First-principles data

At the r²SCAN + T-matrix and Boltzmann transport level, Er at a substitutional site (ErSi) in Si-I (charge +1, Er relaxed off the site, no free-carrier scattering, 1e20 defects/cm³, 300 K, relaxation-time approximation) (remark: this method missed its lab check on dopants that give free carriers; rough, as its electronic state depends on the k-points; sensitive to a small gap between the defect's levels) shows a 50% accumulation frequency of the lattice thermal conductivity of 2.7 THz and a phonon mean free path ℓ at which the normalised accumulated κ is 50% of 80 nm. At the r²SCAN + T-matrix and Boltzmann transport level, Ni on Ge's site in zinc-blende GeSi [F-43m] (ordered model, neutral, 1e20 defects/cm³, 300 K, relaxation-time approximation) (remark: this method missed its lab check; rough, as its electronic state depends on the k-points; the real, disordered material conducts heat much less well) shows a 50% accumulation frequency of the lattice thermal conductivity of 3.0 THz and a phonon mean free path ℓ at which the normalised accumulated κ is 50% of 49 nm. At the HSE06 (partly with r²SCAN force constants) + T-matrix and Boltzmann transport level, Sb substituting for Ga (SbGa) in alpha-Ga2O3 (charge +2, no free-carrier scattering, 1e20 defects/cm³, 300 K, relaxation-time approximation) (remark: the same calculation in r2SCAN missed its lab check on dopants that give free carriers; the defect's scattering is probably a little low) shows a 50% accumulation frequency of the lattice thermal conductivity of 2.5 THz and a phonon mean free path ℓ at which the normalised accumulated κ is 50% of 60 nm. At the r²SCAN + T-matrix and Boltzmann transport level, Be on B's site in zinc-blende BP [F-43m] (charge -1, no free-carrier scattering, 1e20 defects/cm³, 300 K, relaxation-time approximation) (remark: this method missed its lab check on dopants that give free carriers) shows a 50% accumulation frequency of the lattice thermal conductivity of 4.7 THz and a phonon mean free path ℓ at which the normalised accumulated κ is 50% of 690 nm.